{"compound": "α-quartz SiO2", "space_group": "P3_221", "system": "As-H pair (As_Si–H_i), charge +1, spin 1/2, about C1 symmetry, nucleus: O with 1 Si at 1.65 Å and 1 As at 1.72 Å, 1.72 Å from the atom with the most spin", "method": "HSE06", "remark": "this charge is never the stable one", "isotropic ¹⁷O hyperfine constant A_iso [MHz]": -46.6, "uniaxial hyperfine constant b of the oxygen-17 nucleus (A∥ = a + 2b) [MHz]": -7.92, "¹⁷O CQ [MHz]": -8.35, "quadrupolar asymmetry parameter ηQ": 0.25, "N↑ − N↓ in the atom's Voronoi cell [electrons]": 0.041, "s-orbital spin population in the atom's PAW sphere [electrons]": 0.005}